Crystal, Space group, System, Method, Remark, Result
SiSn, "P2/m, No. 10", -, r2SCAN, -, lattice constant a 7.392 Å; lattice constant b 4.227 Å; lattice constant c 10.44 Å
Ti5Ta5Si6, Amm2, "neutral Ta vacancy (next to 5 Si, 6 Ta and 4 Ti), 32-atom cell", PBEsol, -, density of states within about 0.4 eV of the Fermi level 0.686 states/eV per atom
BaAu2InSn, I-4m2, "(100) surface, 6.9 Å film", TM, doubtful: it includes the strain energy of another functional's geometry, surface energy 0.9 J/m2
TiCuAl, "Imma, No. 74", "Ga_{Al}, site fraction 1/12", MACE-MPA-0 (machine-learned potential), -, substitution energy 0.0 eV
PdHgRh2O6, "Cmmm, No. 65", -, PBEsol, -, density of states within about 0.4 eV of the Fermi level 0.635 states/eV per atom
rocksalt yttrium nitride, "Fm-3m, No. 225", "Ru_{Y}, x_Ru = 25%", r2SCAN, -, net spin moment of the cell 1 μB; largest spin moment on one atom 0.633 μB
R-niobium pentoxide, -, "Si_{O} (next to 2 Nb), site fraction 1/30", r2SCAN+D3(BJ), -, net spin moment of the cell 0.000 μB; largest spin moment on one atom 0.000 μB
(001) FeSbTe surface, "P21/c, No. 14", 17.6 Å thick, PBEsol, -, electron affinity 4.5 eV
In4Ga2As5Sb, P1, "neutral As vacancy (site 1 of 5), 24-atom cell", LDA, -, computed gap between filled and empty levels 0.000 eV
(010) IrRh2In3 surface, "Cmmm, No. 65", 19.7 Å thick, r2SCAN, -, mean distance to the nearest neighbour 2.750 Å; distance between the film's outermost nuclei 18.14 Å; shortest distance between two atoms 2.680 Å
(11-20) CrWN2 surface, "R3m, No. 160", 4.3 Å thick, vdW-DF-cx, not the ground state; doubtful: it includes the strain energy of another functional's geometry, surface energy 2.8 J/m2
(10-10) La2Zn6Ge3 surface, "P-62m, No. 189", 19.7 Å thick, r2SCAN, -, density of states within about 0.2 eV of the Fermi level 0.239 states/eV per atom
In2GaPAs2, "P3m1, No. 156", "P_{Ga}^× (next to 3 As and 1 P), supercell size: 48 atoms", r2SCAN, -, mean outward shift of the defect site's first shell of neighbours -0.007 Å; largest shift of a host atom 0.179 Å
In2Al4N5As, "P3m1, No. 156", "Ga_{In} (site 1 of 2), site fraction 1/6", SOGGA, -, substitution energy -1.4 eV
NaBa2O6I, Fm-3m, -, r2SCAN, -, computed band gap 3.3 eV
HfNbInC, P-3m1, -, HSE12s, -, computed band gap 0.0 eV
LaYBi2, R-3m, "(11-20) surface, 4.5 Å film", PBEsol, -, ionization potential 4.0 eV
Ti2PS2, "R-3m, No. 166", "ultrathin sheet, 1L nanosheet", rVV10, -, cleavage energy 0.5 J/m2
InGa3Se4, "P2/m, No. 10", -, PET-MAD-S 1.6+D3(BJ) (machine-learned potential), -, bulk modulus 31 GPa
Ca4Ag3PdZn2, "C2, No. 5", -, r2SCAN, -, formation energy -0.4 eV/atom
TiTa2Mo, "Immm, No. 71", "Zr_{Ta}, site fraction 1/18", HSE06, -, density of states within about 0.4 eV of the Fermi level 0.901 states/eV per atom
Rh4NiIn5, "P4/mmm, No. 123", -, r2SCAN-L, -, density of states within about 0.2 eV of the Fermi level 0.449 states/eV per atom
(100) BaAg2Bi2 surface, "P4/nmm, No. 129", 7.4 Å thick, HSE12s, -, density of states within about 0.2 eV of the Fermi level 0.430 states/eV per atom
tetragonal magnesium cobalt hydride, -, "Mg_{Co}^×, supercell size: 32 atoms", r2SCANh, "doubtful: the moment doesn't fit the electron count, so bands are partly filled on this k-mesh", computed gap between filled and empty levels 0.000 eV; net spin moment of the cell 0.500 μB; largest spin moment on one atom 0.166 μB